rev-vdW-DF2 run on HCOOH adsorbed on Rh(100) finished: closest O(ads)–Rh(surf) contact = 2.15 Å, length of the longest O-C bond within the adsorbed species = 1.31 Å, r(C–H) within the adsorbate = 1.10 Å, r(O–H) within the adsorbate = 1.02 Å